With r2SCAN, we obtain for Ca migration by the vacancy mechanism in Ta2N in P-31m (on Ta's site, paired with a vacancy of Ta) (remark: not checked against measurements) a vacancy–solute binding energy, positive for attraction of 0.24 eV.